crystal	symmetry	case	functional	remark	ionization energy [eV]
PbCdI₄ (lead cadmium iodide)	C2/m, No. 12	two-dimensional (2D) nanosheet, 2 layers	HSE06+D3	-	6.65
Ge₆Se₈Sn	-	two-dimensional (2D) nanosheet	GAM	-	5.18
Cd₂S₂TeZn	Imm2, No. 44	(100) face, 8.3 Å film	r2SCAN	-	5.75
Cs₂Se (cesium selenide)	Fdd2, No. 43	(010) face, 4.8 Å film	LDA	-	2.92
Br₄I₂Rb₂Ti	C2/m, No. 12	(010) face, 15.0 Å film	HSE06	-	6.74
Ti2TeSe6	-	V substituting for Te in a sheet, 1 in 5	HISS	doubtful	6.27
Ge₃SeTe₂	P3m1, No. 156	(112̄0) face, 6.1 Å film	LAK	-	5.05
Na₂O₄RbSb	I4̄2m, No. 121	(100) face, 14.9 Å film	r²SCAN+D3(BJ)-ATM	-	6.63
AgCd₂AlS₄ (silver cadmium aluminum sulfide)	I4̄2m, No. 121	(100) face, 8.6 Å film	HSE03	-	6.76
GeO₆Ti₂	P4₂/mnm, No. 136	(001) face, 13.2 Å film	HISS	-	7.48
InGa4PAs4	R3m	(11-20) surface, 8.1 Å film	PBEsol	-	5.04
GeSSe₃Zr	Cmc2₁, No. 36	two-dimensional (2D) nanosheet, 1 layer	HSE06+D3	-	5.56
Cd5OS4	I-4m2	(100) surface, 4.1 Å film	LDA	doubtful: the cells may differ in a second way, such as a distortion that only some of them made, so their differences needn't come from the stated change	5.91
Sc₂MoO₆ (scandium molybdenum oxide)	P4₂/mnm, No. 136	(001) face, 18.5 Å film	WC	-	4.17
Cs₅CuSb₂ (cesium copper antimonide)	R3̄m, No. 166	(112̄0) face, 12.7 Å film	LDA	-	1.55
AsGaIn₂Sb₂	I4̄m2, No. 119	(100) face, 6.6 Å film	HISS+SOC	-	5.08
CsGaBiH (cesium gallium bismuth hydride)	P3m1, No. 156	(112̄0) face, 9.1 Å film	PBEsol	-	3.76
MnPdO₄ (manganese palladium oxide)	-	two-dimensional (2D) nanosheet	HSEsol	-	9.32
Ga₅In₃S₄Se₄	Pm, No. 6	two-dimensional (2D) nanosheet, 2 layers	HISS	doubtful	6.41
ISY	-	two-dimensional (2D) nanosheet	r2SCAN	-	6.97
AmClO	P4/nmm, No. 129	(100) face, 5.9 Å film	HSE06	-	5.17
Bi₃PS₃	P2₁/m, No. 11	(010) face, 8.1 Å film	PBEsol	-	4.97
NaO₄S	P1̄, No. 2	(001) face, 17.3 Å film	PBEsol	-	7.23
BrCaO	C2/m, No. 12	two-dimensional (2D) nanosheet, 3 layers	PBEsol	-	7.40
CGe₂Si₅	Cm, No. 8	(010) face, 5.5 Å film	PBEsol	doubtful: the cells may differ in a second way, such as a distortion that only some of them made, so their differences needn't come from the stated change	4.97
As₃GaIn₄P₂	C2, No. 5	(100) face, 18.7 Å film	r2SCAN	-	4.74
SiBiTe3	R-3	sheet, 3 layers	rVV10	-	5.11
SrZnO₂ (strontium zinc oxide)	Pnma, No. 62	(010) face, 8.3 Å film	r²SCAN+D4	-	4.28
UN₂ (uranium nitride)	Fm3̄m, No. 225	(111) face, 18.1 Å film	PBEsol	-	5.43
Mg₃WO₆ (magnesium tungsten oxide)	P2₁/c, No. 14	(010) face, 10.6 Å film	HSE06	-	6.78
OS₂Y₂	P2₁/c, No. 14	(001) face, 10.1 Å film	r2SCAN	-	6.29
AlAsGaSb	R3m, No. 160	(112̄0) face, 8.4 Å film	r2SCAN	-	5.14